{"compound": "non-crystalline SiC hydrogenated to 42 at.% H (cell formula Si40C44H60)", "system": "reaction Si-H + HCl → Si-Cl + H2 of one molecule with one Si-H bond, at one 1.49 Å bond picked for a low transition state and for a low product, with the attacked Si bonded to 1 H and 3 C, and the leaving H to 1 Si", "method": "rev-vdW-DF2 on r²SCAN+rVV10 geometries", "remark": "not checked against measurements; the glass is a bond-switching model", "insertion energy of the intact molecule from the gas phase to a site beside the bond in the empty glass [eV]": 0.11}
{"compound": "gas-phase reaction HfCl4 → HfCl3 + Cl", "method": "CCSD(T)//PBE0-D3(BJ)", "remark": "not checked against measurements", "298 K enthalpy of reaction [kJ/mol]": 501.2}
{"compound": "GB diffusion of Au in fcc Cu, Σ9 (221)[1-10] symmetric tilt boundary", "method": "RPBE", "remark": "the same calculation in r2SCAN missed its lab check; may depend on the cell's width", "activation energy Q for diffusion parallel to [1-10], incl. any defect formation [eV]": 0.83, "activation energy in the easiest direction minus the bulk value [eV]": -0.74, "segregation-corrected activation energy difference, Q_gb + E_seg − Q_bulk (easiest direction) [eV]": -0.91}
{"compound": "amorphous InGaZnO_x (In/Ga/Zn molar ratio 1/3/2)", "system": "Ga atom (bonded to 4 O at 1.83 to 1.89 Å), defect-free, melt-quenched sample 4", "method": "LAK on r²SCAN geometries", "remark": "such values missed their lab check; a learned potential made the glass", "⁷¹Ga quadrupole coupling C_Q (eQV_zz/h) [MHz]": 13.9}
{"compound": "interstitial oxygen in amorphous indium gallium zinc oxide (In:Ga:Zn = 1:1:4)", "system": "in the -1 charge state, where oxygen bonds to zinc at 2.01 Å and to indium atoms at 2.11 and 2.61 Å", "method": "r2SCAN", "remark": "a learned potential made the glass; a lower form of another sort isn't counted", "Bader partial charge on that oxygen [e]": -0.89}
{"compound": "WOCl4* + Si* → WOCl3* + SiCl* step on the (110) surface of W", "method": "rev-vdW-DF2", "remark": "the barrier may be far too high, as the path may not begin at the reactant's lowest pose", "tungsten-chlorine distance in the activated complex (bond being broken) [Å]": 3.14, "Cl–Si distance in the transition state, forming bond [Å]": 2.25, "ν_imag of the transition state (magnitude, slab frozen) [cm-1]": 70, "transition-state net Bader charge of the adsorbate [e]": -1.63, "ZPE correction to E_a,fwd [eV]": -0.01}
{"compound": "ZnGaInO4", "space_group": "P2/m", "system": "complex formed by nitrogen incorporated on the oxygen sublattice and lithium incorporated on the zinc sublattice, Ga and Zn ordered in rows, charge +1, spin 1/2, on the O site with 2 Ga and 2 Zn at a mean 2.03 Å, about C1 symmetry, nucleus: O with 2 Ga at 1.89 to 1.90 Å, 1 Li at 2.00 Å and 1 Zn at 2.21 Å, 3.35 Å from the atom with the most spin", "method": "HSE06", "remark": "this charge is never the stable one", "local p-channel spin population (PAW-sphere projection) [electrons]": 0.012}
{"compound": "reaction Hhfac* → hfac* + H* on Rh(211)", "system": "Hhfac: hexafluoroacetylacetone (enol), hfac: hexafluoroacetylacetonate", "method": "optB88-vdW//rev-vdW-DF2", "remark": "not checked against measurements", "reaction energy at infinite separation of the adsorbed species [eV]": -0.12}
{"compound": "the gas-phase dissociation CHClI → CHCl + I", "method": "B2GP-PLYP-D3(BJ)//ωB97X-D3(BJ)", "remark": "not checked against measurements; a ground state's spin is unsure", "0 K bond dissociation energy [eV]": 2.42}
{"compound": "TiN", "space_group": "Fm-3m", "system": "interstitial S, most stable site, S takes a site of N and pushes that atom out, S next to 6 Ti and 6 N, host N displaced off the lattice sites, S taken from H2S with release of H2", "method": "r²SCAN+rVV10 on rescaled r²SCAN geometries", "remark": "not checked against measurements; the small cell strains the interstitial, raising its energy", "heat of solution without zero-point correction [eV]": 7.49, "energy of dissolution (r2SCAN ZPVE included) [eV]": 7.43}
{"compound": "SiF2I(ads) → SiFI(ads) + F(ads) on NiSi(111) with mixed Ni/Si termination", "method": "harmonic transition-state theory on rev-vdW-DF2", "remark": "this method missed its lab check on barriers", "log10 of the forward rate constant in s⁻¹ at 200 °C": 4.0, "log10 of the forward rate constant in s⁻¹ at 300 °C": 5.5, "log10 of the forward rate constant in s⁻¹ at 400 °C": 6.5}
{"compound": "α-PbO2-type TiO2 with 1 Al for Ti and 1 Ta for Ti in 8 formula units", "system": "lowest arrangement found, stress-free, space group P1", "method": "r²SCAN+rVV10", "remark": "not checked against measurements; the α-PbO2-type cell's phonons weren't tested", "average Ti–ligand bond length [Å]": 1.940, "CN_eff(Ti)": 5.5, "average Ta–ligand bond length [Å]": 1.966, "CN_eff(Ta)": 5.6, "average Al–ligand bond length [Å]": 1.912, "CN_eff(Al)": 5.9}
{"compound": "an isolated pair of neutral In and Pb atoms", "system": "lowest electronic state found, spin-unrestricted", "method": "scalar-relativistic r²SCAN", "2M_S at R = 2.6 Å": 3}
{"compound": "LaPd", "space_group": "Cmcm", "system": "r2SCAN structure, axes a < c < b", "method": "HSE06", "Sharvin conductance per unit area through the (111) plane [×10¹⁵ S/m²]": 0.629}
{"compound": "gas-phase oxidative addition Ru(C2H5)Cp(CO) + HI → RuH(C2H5)CpI(CO)", "method": "PW6B95-D3(BJ)//ωB97X-D3(BJ)", "remark": "the same calculation in ωB97M-V missed its lab check on transition metals' reaction enthalpies; a species has a lower, rearranged form", "H(products) − H(reactants) at 298 K [kJ/mol]": -79.0}
{"compound": "amorphous WO3 with 4.1 × 10¹⁴ OH/cm² (model of W native oxide)", "system": "reaction OH* + EtOH → OEt* + H2O (EtOH = ethanol), 1.46 nm² supercell", "method": "r²SCAN+rVV10", "remark": "one patch of a glass that a learned potential made", "product-state length of the newly formed W–O bond [Å]": 1.84}